First-principles data

ε-tellurium tetraiodide, (001) biaxial strain, ε = +2.4%
functional: HSE06+D3
perpendicular strain ε⊥ along the (001) normal: -1.756 %

Ni₂Cu₂Al₃ (space group No. 107), (001) biaxial strain, ε = -1.2%
functional: r2SCAN
perpendicular strain ε⊥ along the (001) normal: 1.871 %